Compound, Case, Method, Remark, Result
CH3CH(CH2)OH on Cu(111), -, rev-vdW-DF2, -, shortest bond from adsorbate C to surface Cu 2.02 Å; shortest bond from adsorbate O to surface Cu 2.13 Å; longest C-C bond length within the adsorbate 1.52 Å; C-O bond length within the adsorbate 1.47 Å
adsorbed Mo(C6H6)2 on clean Cu2O(111), "coverage 0.81 per nm², intact", r²SCAN+rVV10, "at best metastable, as a reacted form is lower in r2SCAN+rVV10", shortest bond from adsorbate C to surface Cu 2.12 Å; largest change in Mo-C bond length on adsorption -0.045 Å; largest change in C-C bond length on adsorption 0.040 Å